{"compound": "Ba2Sb2Te5", "space_group": "Pnma", "method": "r2SCAN meta-GGA", "average volume per atom [Å^3/atom]": 38.3}
{"compound": "monoclinic Cu2 Ir1 O5 Sr2", "space_group": "#10", "method": "r2SCAN meta-GGA", "average volume per atom [Å^3/atom]": 14.9}
{"compound": "LaRuSiO5", "space_group": "R-3m", "method": "r2SCAN meta-GGA", "average volume per atom [Å^3/atom]": 11.8}
{"compound": "monoclinic Bi1 F5 Sn1", "space_group": "#4", "method": "r²SCAN+rVV10", "average volume per atom [Å^3/atom]": 15.4}
{"compound": "tetragonal Ga1 Hf3 In2", "space_group": "#107", "method": "r2SCAN meta-GGA", "average volume per atom [Å^3/atom]": 20.8}
{"compound": "tetragonal Ga1 Lu1 O1", "space_group": "#129", "method": "r2SCAN meta-GGA", "average volume per atom [Å^3/atom]": 17.8}
{"compound": "monoclinic F8 Mn2 Na8 O3 Zn1", "space_group": "#8", "method": "r²SCAN+U", "average volume per atom [Å^3/atom]": 11.6}
{"compound": "Cu3GaSe3", "space_group": "Cm", "method": "r2SCAN meta-GGA", "average volume per atom [Å^3/atom]": 19.9}
{"compound": "cubic Fe16 Sc1 Ti3 Zr4", "space_group": "#215", "method": "GGA-PBEsol", "average volume per atom [Å^3/atom]": 13.2}
{"compound": "corundum Ir₂O₃", "system": "no spin", "method": "r2SCAN meta-GGA", "average volume per atom [Å^3/atom]": 11.0}
{"compound": "LiMgCo3Sn3", "space_group": "P-3m1", "method": "r2SCAN meta-GGA", "average volume per atom [Å^3/atom]": 17.5}
{"compound": "Cu2Sn2O5", "space_group": "P1", "method": "r²SCAN+rVV10", "average volume per atom [Å^3/atom]": 11.5}